Computed values

B8O (P21/m)
functional: DFT (r2SCAN)
mean electron mass: 1.60 electron masses